Simulation summary

Task: estimate the rev-vdW-DF2 result for the reaction CCHCHCHC* → CHCHCHC* + C* on Ru/Si-terminated CsCl-type RuSi(110) (remark: this method missed its lab check).
Answer: intrinsic activation energy of the surface step, from the adsorbed reactant 1.66 eV